crystal, case, theory, remark, core-level Mg 2p3/2 binding-energy shift (relative to the substrate's own line) [eV]
clean MgO(100) surface, "surface Mg atom (bonded to 3 O, and to Cl of the adsorbate; 0.4 Å above the adsorbate-free surface's top heavy atom) beside the adsorbed product of the step TiCl4 → TiCl3* + Cl*, coverage 0.71 × 10¹⁴ cm⁻²", HSE06 ΔSCF on r2SCAN+rVV10 geometries, "its lab check passed, but had no case like this; the product may have lower forms", 0.57